DFT results

[r2SCAN] ZrBaSiO5 (100) surface (space group C2/c), terminated by O over O and BaZrSiO: calculated band gap energy at the crystal face = 4.31 eV
[r2SCAN] Sc4SiSe3 (space group I4/mmm), (101) surface, ending in half a plane of ScSe over ScSe and ScSi: average surface stress (f_xx + f_yy)/2 (positive in tension) = 1.1 N/m